Simulation summary

| Crystal | Symmetry | Case | Theory | Result | observed |
|---|---|---|---|---|---|
| ZrCo3 | #166 | - | r2SCAN | anisotropy field μ0H_A (self-consistent r2SCAN) 3.8 T; κ (magnetic hardness, r2SCAN, self-consistent) 1.55; upper bound on (BH)_max from self-consistent r2SCAN 129 kJ/m³; magnetization μ_0M (r2SCAN) 0.80 T | - |
| Ba3SrZn2Ir2O12 | Pn-3m | - | r2SCAN | net magnetic moment μ 0.00 μB per atom | - |
| LiInS2 | #58 | - | r2SCAN+rVV10 | theoretical E_gap 1.58 eV | LiInS2 (orthorhombic, Pna21): band gap = 3.57 eV (direct) |
| Hf6AlP2 | #190 | - | r2SCAN+rVV10 | net magnetic moment μ 0.00 μB per atom | - |
| Tl4SiO4 | #86 | - | r2SCAN | theoretical E_gap 2.02 eV | - |
| Fe9Al13Ge2 | #12 | u: 7.2, double counting: fixed, bands: r2scan, kelvin: 600 | r2SCAN+DMFT at 600 K with U = 7.2 eV and a fixed double counting | magnetic-ion contribution to the states at the poorer edge of the DMFT gap (0 if there is no gap or a wide band sets it) 0.00 % | - |
| Ba2MgAlN3 | #2 | - | r2SCAN | theoretical E_gap 1.37 eV | - |
| Mn2NbSi | #225 | - | r2SCAN | elastic shear modulus 50 GPa; modulus of elasticity in tension 133 GPa | - |
| AlTi3N5 | #194 | - | r2SCAN | calculated density 4.07 g cm⁻³; decomposition energy (negative if stable) 185 meV/atom; E_coh per atom 6.13 eV atom⁻¹ | - |
| Si2O3Se | #46 | - | r2SCAN | ΔE_f -2.34 eV atom⁻¹ | - |
| beta-ZrSi | - | - | r2SCAN | calculated density 5.62 g cm⁻³; E_coh per atom 6.16 eV atom⁻¹; density of states at the Fermi level 0.244 per eV per atom | ZrSi (phase not stated): density = 5.65 g/cm³ (X-ray) |
| InOsO4 | P21212 | - | r2SCAN | calculated density 8.73 g cm⁻³; decomposition energy (negative if stable) 27 meV/atom; E_coh per atom 5.03 eV atom⁻¹ | - |